ωB97M-V//r2SCAN+rVV10 gives adsorbed TiBr4 on an unsupported MoS2 monolayer (coverage 0.72 per nm², intact) (remark: not checked against measurements) an adsorption energy (negative if bound) of -0.58 eV.